Simulation summary

At the MACE-MPA-0 (machine-learned potential) level, BaAsO3 in Fm-3m shows a Voigt–Reuss–Hill shear modulus of 63.07 GPa, a Hill-averaged Young's modulus of 164.8 GPa, a Poisson's ratio (Hill) of 0.306, a longitudinal sound velocity v_l (polycrystalline) of 5.990 km s⁻¹, a v_t (polycrystal) of 3.166 km s⁻¹ and a θ_D from elastic constants of 440.0 K.

At the PET-OMat-S (machine-learned potential) level, Be2Ge2P3As in C2, no. 5 shows a Voigt–Reuss–Hill shear modulus of 57.72 GPa, a Hill-averaged Young's modulus of 138.9 GPa, a Poisson's ratio (Hill) of 0.203, a longitudinal sound velocity v_l (polycrystalline) of 6.428 km s⁻¹, a v_t (polycrystal) of 3.923 km s⁻¹ and a θ_D from elastic constants of 489.2 K.

According to PET-OMat-S (machine-learned potential), LaYO2Te in I4mm has a Voigt–Reuss–Hill shear modulus of 27.72 GPa, a Hill-averaged Young's modulus of 73.87 GPa, a C11 of 163.7 GPa, a C12 of 39.63 GPa, a C13 of 33.54 GPa and a C33 of 126.1 GPa.

According to PET-OMAD-S (machine-learned potential), CaPbMo2O8 in I-4, no. 82 has a Voigt–Reuss–Hill shear modulus of 30.47 GPa, a Hill-averaged Young's modulus of 80.27 GPa, a highest Γ-point phonon frequency of the simulation cell of 857.4 1/cm, an excess enthalpy over a mechanical mixture of I41/a CaMoO4 and I41/a PbMoO4 of 8.823 meV per atom, a Poisson's ratio (Hill) of 0.317 and a longitudinal sound velocity v_l (polycrystalline) of 4.464 km s⁻¹.

At the PET-OMAD-S (machine-learned potential) level, TlPbTeI in R3m shows a Voigt–Reuss–Hill shear modulus of 9.92 GPa, a Hill-averaged Young's modulus of 26.52 GPa, a C11 of 36.72 GPa, a C12 of 21.25 GPa, a C13 of 21.73 GPa and a C33 of 40.88 GPa.

According to MACE-MPA-0 (machine-learned potential), MnPd3O6 in Cmmm has a Voigt–Reuss–Hill shear modulus of 54.03 GPa, a Hill-averaged Young's modulus of 146.1 GPa, a highest Γ-point phonon frequency of the simulation cell of 613.2 1/cm, a Poisson's ratio (Hill) of 0.352, a longitudinal sound velocity v_l (polycrystalline) of 5.939 km s⁻¹ and a v_t (polycrystal) of 2.837 km s⁻¹.

At the MACE-MPA-0 (machine-learned potential) level, Sc2Pt2Ni2ZnIn in P-4m2, no. 115 shows a Voigt–Reuss–Hill shear modulus of 28.23 GPa, a Hill-averaged Young's modulus of 79.07 GPa, a highest Γ-point phonon frequency of the simulation cell of 246.9 1/cm, a Poisson's ratio (Hill) of 0.400, a longitudinal sound velocity v_l (polycrystalline) of 4.098 km s⁻¹ and a v_t (polycrystal) of 1.671 km s⁻¹.

At the PET-MAD-S 1.6 (machine-learned potential) level, TiNbCSi in Pmm2 shows a Voigt–Reuss–Hill shear modulus of 46.51 GPa, a Hill-averaged Young's modulus of 127.4 GPa, a Poisson's ratio (Hill) of 0.369, a longitudinal sound velocity v_l (polycrystalline) of 6.452 km s⁻¹, a v_t (polycrystal) of 2.936 km s⁻¹ and a θ_D from elastic constants of 409.7 K.

According to PET-MAD-S 1.6 (machine-learned potential), InGa4NAs4 in R3m, no. 160 has a Voigt–Reuss–Hill shear modulus of 41.79 GPa, a Hill-averaged Young's modulus of 105.0 GPa, a C11 of 136.4 GPa, a C12 of 42.21 GPa, a C13 of 35.18 GPa and a C33 of 149.8 GPa.

At the PET-OMAD-S (machine-learned potential) level, SrAuO2 in C2/m, no. 12 shows a Voigt–Reuss–Hill shear modulus of 31.50 GPa, a Hill-averaged Young's modulus of 84.55 GPa, a Poisson's ratio (Hill) of 0.342, a longitudinal sound velocity v_l (polycrystalline) of 3.926 km s⁻¹, a v_t (polycrystal) of 1.924 km s⁻¹ and a θ_D from elastic constants of 258.3 K.

According to PET-OMat-S (machine-learned potential), HfNi4Al3 in P4/mmm, no. 123 has a Voigt–Reuss–Hill shear modulus of 57.33 GPa, a Hill-averaged Young's modulus of 153.3 GPa, a C11 of 255.3 GPa, a C12 of 72.05 GPa, a C13 of 140.3 GPa and a C33 of 195.6 GPa.

At the PET-OMAD-S (machine-learned potential) level, Ga3GeSe2 in Immm, no. 71 shows a Voigt–Reuss–Hill shear modulus of 30.92 GPa, a Hill-averaged Young's modulus of 79.47 GPa, a Poisson's ratio (Hill) of 0.285, a longitudinal sound velocity v_l (polycrystalline) of 4.072 km s⁻¹, a v_t (polycrystal) of 2.232 km s⁻¹ and a θ_D from elastic constants of 274.8 K.

According to PET-OMat-S (machine-learned potential), MgBeZn4Se6 in P3m1, no. 156 has a Voigt–Reuss–Hill shear modulus of 26.12 GPa, a Hill-averaged Young's modulus of 67.65 GPa, a C11 of 93.43 GPa, a C12 of 36.79 GPa, a C13 of 31.53 GPa and a C33 of 109.1 GPa.

According to MACE-MPA-0 (machine-learned potential), NaZr2AsTe2 in R-3m, no. 166 has a Voigt–Reuss–Hill shear modulus of 24.79 GPa, a Hill-averaged Young's modulus of 63.08 GPa, a C11 of 84.54 GPa, a C12 of 33.78 GPa, a C13 of 29.03 GPa and a C33 of 66.70 GPa.

At the MACE-MPA-0 (machine-learned potential) level, VTa3Nb2C6 in P3m1, no. 156 shows a Voigt–Reuss–Hill shear modulus of 195.9 GPa, a Hill-averaged Young's modulus of 493.0 GPa, a C11 of 595.0 GPa, a C12 of 199.7 GPa, a C13 of 231.6 GPa and a C33 of 541.6 GPa.

At the PET-OMat-S (machine-learned potential) level, BaCa3BiTe2Br in Immm shows a Voigt–Reuss–Hill shear modulus of 17.28 GPa, a Hill-averaged Young's modulus of 43.09 GPa, a highest Γ-point phonon frequency of the simulation cell of 157.4 1/cm, an excess enthalpy over a mechanical mixture of I4/mmm Ba4BiTe2Br and I4/mmm Ca4BiTe2Br of 37.46 meV per atom, a Poisson's ratio (Hill) of 0.247 and a longitudinal sound velocity v_l (polycrystalline) of 3.340 km s⁻¹.

According to MACE-MPA-0 (machine-learned potential), MgIrAgIn in F-43m, no. 216 has a Voigt–Reuss–Hill shear modulus of 27.62 GPa, a Hill-averaged Young's modulus of 76.93 GPa, a C11 of 127.8 GPa, a C12 of 115.6 GPa, a C44 of 65.72 GPa and a Poisson's ratio (Hill) of 0.393.

At the MACE-MPA-0 (machine-learned potential) level, Ni2HfGe2 in I4/mmm shows a Voigt–Reuss–Hill shear modulus of 50.60 GPa, a Hill-averaged Young's modulus of 137.3 GPa, a C11 of 196.2 GPa, a C12 of 123.7 GPa, a C13 of 143.9 GPa and a C33 of 237.8 GPa.

At the MACE-MPA-0 (machine-learned potential) level, Mg4S2SeTe in Cm, no. 8 shows a Voigt–Reuss–Hill shear modulus of 15.60 GPa, a Hill-averaged Young's modulus of 41.94 GPa, a Poisson's ratio (Hill) of 0.344, a longitudinal sound velocity v_l (polycrystalline) of 4.816 km s⁻¹, a v_t (polycrystal) of 2.345 km s⁻¹ and a θ_D from elastic constants of 261.7 K.

According to PET-OMat-S (machine-learned potential), MgNa2SnSSe3 in Cm, no. 8 has a Voigt–Reuss–Hill shear modulus of 8.19 GPa, a Hill-averaged Young's modulus of 22.46 GPa, a Poisson's ratio (Hill) of 0.372, a longitudinal sound velocity v_l (polycrystalline) of 3.543 km s⁻¹, a v_t (polycrystal) of 1.600 km s⁻¹ and a θ_D from elastic constants of 173.4 K.

At the MACE-MPA-0 (machine-learned potential) level, CaCuC2 in Amm2 shows a Voigt–Reuss–Hill shear modulus of 47.67 GPa, a Hill-averaged Young's modulus of 118.7 GPa, a Poisson's ratio (Hill) of 0.245, a longitudinal sound velocity v_l (polycrystalline) of 5.968 km s⁻¹, a v_t (polycrystal) of 3.469 km s⁻¹ and a θ_D from elastic constants of 482.7 K.

According to PET-OMAD-S (machine-learned potential), Mo4N3 in Cmmm, no. 65 has a Voigt–Reuss–Hill shear modulus of 151.5 GPa, a Hill-averaged Young's modulus of 395.0 GPa, a Poisson's ratio (Hill) of 0.303, a longitudinal sound velocity v_l (polycrystalline) of 7.506 km s⁻¹, a v_t (polycrystal) of 3.988 km s⁻¹ and a θ_D from elastic constants of 603.9 K.

According to PET-OMat-S (machine-learned potential), Fe6InPb5 in Imm2 has a Voigt–Reuss–Hill shear modulus of 27.38 GPa, a Hill-averaged Young's modulus of 71.91 GPa, a highest Γ-point phonon frequency of the simulation cell of 204.3 1/cm, an excess enthalpy over a mechanical mixture of P6/mmm FeIn and P6/mmm FePb of -13.16 meV per atom, a Poisson's ratio (Hill) of 0.313 and a longitudinal sound velocity v_l (polycrystalline) of 3.112 km s⁻¹.

At the PET-OMAD-S (machine-learned potential) level, Ti3Ta3Si4 in Amm2, no. 38 shows a Voigt–Reuss–Hill shear modulus of 112.6 GPa, a Hill-averaged Young's modulus of 277.8 GPa, a Poisson's ratio (Hill) of 0.233, a longitudinal sound velocity v_l (polycrystalline) of 6.063 km s⁻¹, a v_t (polycrystal) of 3.577 km s⁻¹ and a θ_D from elastic constants of 477.7 K.